Within ωB97M-V//r2SCAN+rVV10, the reaction Ga(Me2amd)* + F* + H(Me2amd)(g) → Ga(Me2amd)2* + HF(g) (Me2amd = N,N'-dimethylacetamidinate) at a top Ga atom (originally bonded to 5 F) on amorphous-state GaF$_{3}$ (A = 1.39 nm² per surface cell) (remark: not checked against measurements; one site of one small amorphous model) is found to have a reaction energy of the ligand uptake step of -0.43 eV.